Computed values

Calculations on Ta substituting for Fe (12-fold site) in Fe3Al2Si3 (P-1) (1 in 12) with AM05 (remark: doubtful: it includes the strain energy of another functional's geometry) yield a substitution energy of 3.5 eV. Calculations on an As1 C2 Ge1 Zr4(11-20) slab (P-6m2) (6.7 Å film) with HSE06 yield a work function of 3.2 eV. With r²SCAN+rVV10, we obtain for Ga3 Ir2 Ni1 Ti3 (P-62m) a volume of 14 Å³/atom. Calculations on a neutral missing Cs atom in As3 Cs1 Mg2 Zn2 (P-4m2) (32-atom cell) with r²SCAN yield a mean outward shift of the defect site's first shell of neighbours of -0.006 Å and a largest shift of a host atom of 0.065 Å. Calculations on Co1 Fe5 Pd3 Pt1 (Pmm2) with EAM (force field) yield a bulk modulus of 171 GPa. With LDA, we obtain for a N2 S2 Sr5(110) slab (C2/m) (13.4 Å film) an electron affinity of 2.8 eV. Calculations on a sheet of Y2CI2 (P-3m1) (1 layer) with HSE12s+SOC yield an ionization potential of 5.4 eV. With PBEsol, we obtain for In substituting for Sn in La2 Pt3 Sn1 (P6_3/mmc) (1 in 6) a substitution energy of 0.6 eV. With HSE06, we obtain for the (110) surface of Pt3Ni7 (Pmm2) (8.4 Å film) (remark: doubtful: the cells may be in different spin or electronic states, so their differences needn't come from the stated change) a density of states within about 0.2 eV of the Fermi level of 0.202 states/eV per atom, a spin polarisation near the Fermi level of -2.00 % and a largest spin moment on one atom of 1.404 μB. Calculations on As4 Au2 Ba3 Zn2 (C2/m) with PET-MAD-S 1.6+D3(BJ) (machine-learned potential) yield a volume of 26 Å³/atom. With PBEsol, we obtain for an ordered PbCdS1.5Te0.5(010) slab (Cm) (4.1 Å film) (remark: doubtful: the cells may differ in a second way, such as a distortion that only some of them made, so their differences needn't come from the stated change) a calculated band gap of 2.2 eV. Calculations on an Ir1 Ni1 O6 Sr2(100) slab (I4/m) (10.9 Å film) with r²SCAN yield an ionization potential of 5.0 eV. With LAK, we obtain for a neutral missing Ra atom in F6 Mn1 Ra2 (P-3m1) (27-atom cell) (remark: doubtful: the cell's symmetry or starting geometry may have kept it from a lower structure) a largest spin moment on one atom of 4.029 μB. With PET-MAD-S 1.6 (machine-learned potential), we obtain for AuCuF6 (P21/c) a formation energy of -1.3 eV/atom. With PBEsol, we obtain for Au1 Ga1 Hf4 N2 (P-6m2) a lowest optical phonon at the zone centre (negative if imaginary) of 52.01 cm⁻¹. With r²SCAN+D3(BJ), we obtain for ordered W0.4Mo0.6SSe (Cm) a hole mass (harmonic mean over directions) of 0.798 m_e. Calculations on a neutral O interstitial in Cr2 O4 Ti1 (Fddd) (28-atom cell, from the pure elements) with r²SCAN+rVV10 (remark: doubtful: it relaxed to a cell whose proportions differ from the given one's by over 8%) yield a formation energy of -1.7 eV. With HSEsol, we obtain for a 2D sheet of sodium hexachlorozirconate (Na2ZrCl6) (R-3) (4 layers) an ionization potential of 8.9 eV. Calculations on a neutral missing N atom in Ba3 N1 Sn1 (P6_3/mmc) (30-atom cell, from the pure elements) with PBEsol yield a formation energy of 0.4 eV. Calculations on Cd substituting for Ru in ruthenium dioxide (RuO2) (P4_2/mnm) (12.5% Cd) with r²SCAN yield a lattice constant a of 4.549 Å, a lattice constant c of 3.117 Å, a mean distance from the doped site to its 6 nearest neighbours of 2.188 Å and a change in volume per atom of 3.433 %. With HSE06, we obtain for Cd3 Ga2 La2 (C2/m) a density of states within about 0.4 eV of the Fermi level of 0.492 states/eV per atom. With r²SCAN, we obtain for a Te1 Ti5(100) slab (Cmmm) (4.0 Å film) a surface energy of 1.5 J/m2. With EAM (force field), we obtain for an Ag1 Au2 Pd6(100) slab (C2/m) (8.4 Å film) a surface energy of 1.6 J/m2. With PBEsol+D3(BJ), we obtain for Ag2 As4 La4 O1 S1 (Cm) (remark: doubtful: it includes the strain energy of another functional's geometry) an energy of mixing from La2AgAs2O and La2AgAs2S in the C2/m structure of 61.12 meV/atom.